DFT results

Crystal  Space group  System  Method  Conduction-band effective mass [m_0]
orthorhombic ZnGeN2  Pna21  -1% biaxial strain in the (001) plane  PBE+D3  0.18
LaBiAl2O6  P-3m1  on the lattice of LaYAl2O6  revPBE  0.48